DFT results

Compound & Symmetry & Case & Functional & Remark & Result & experiment \\
\hline
Y$_2$NiAl$_4$Si$_2$ & I4/mmm & - & HSE06 & doubtful: it includes the strain energy of another functional's geometry & formation enthalpy -0.68 eV atom⁻¹ & - \\
Ti$_2$IrCo$_2$PtAl$_2$ & P-4m2 & Fe replacing Co (site 2 of 2), 25% Fe doping & HSE06 & - & density of electronic states g(E) within roughly 0.4 eV on either side of the Fermi level 0.251 states/eV per atom; spin polarisation in the vicinity of the Fermi level 86.07 %; net μ$_{spin}$ per cell 5 Bohr magnetons; maximum site-projected spin moment 1.786 Bohr magnetons & - \\
LiO2Cl & - & S substituting for Cl in a sheet, 1 in 8 & r²SCAN & doubtful: two programs disagree under PBEsol & maximum site-projected spin moment 0.357 Bohr magnetons & - \\
Rh$_2$Co$_3$Ni & P3m1 & (11-20) slab, film thickness 6.4 Å & vdW-DF-cx & - & magnetic moment 1.10 μB/atom & - \\
NbWMoS$_6$ & P3m1 & Sb replacing S (site 1 of 6), 1 out of 24 & r²SCAN+SOC & doubtful: it includes the strain energy of another functional's geometry & substitution energy 2.24 eV & - \\
GaAl$_2$AsSb$_2$ & Cm & - & GGA-PBEsol & - & lowest Γ-point phonon frequency excluding acoustic modes (imaginary reported as negative) 58.52 1/cm & - \\
Mg2SiO4 & Cmc21 & - & DD-RSH-CAM & - & calculated widest DOS gap near the Fermi level E$_F$ 9.000 eV; calculated HOMO-LUMO gap 9.000 eV & Mg2SiO4 (forsterite, Pnma): band gap 8.8 eV \\
LaSc$_2$Al$_2$ & P4/mbm & (100) slab, film thickness 12.8 Å & GAM & - & density of electronic states g(E) within roughly 0.2 eV on either side of the Fermi level 1.226 states/eV per atom & - \\